Simulation summary

Task: estimate the r2SCAN meta-GGA result for W substituted for Si in the [1-10]-tilt Σ9 (221) symmetric grain boundary of fluorite CoSi₂ (energetically preferred site, 1.27 nm² of boundary area per solute atom).
Answer: closest W-Si separation at the solute atom 2.45 Å, closest W-Co separation at the solute atom 2.63 Å, q_Bader of the W solute 0.46 e and site volume of the W solute from Voronoi tessellation 12.6 Å³